Calculated properties

AM05 run on triclinic B2O3PbS3Zr (P1) (remark: doubtful: it includes the strain energy of another functional's geometry) finished: E_mix (ref. PbB2ZrO6 and PbB2ZrS6, both R-3) = -9.039 meV per atom